gas-phase reaction CoCp(CO)2 + SiF(OSiH3)3 → CoF(CO)2 + Si(OSiH3)3(cyclo[CHCHCHCHCH]), second reactant: a molecular model of a fluoride; surface modeled: silica / ωB97X-D3(BJ) / Co-C distance (reacting bond in the first reactant) 2.06 Å / Co-C Mayer bond order (reacting bond in the first reactant) 2.08 / Hirshfeld charge on the Co in the first reactant 0.00 e / Si-F distance (reacting bond in the second reactant) 1.58 Å / Si-F Mayer bond order (reacting bond in the second reactant) 1.22 / Hirshfeld charge on the Si at the reaction site in the second reactant 0.63 e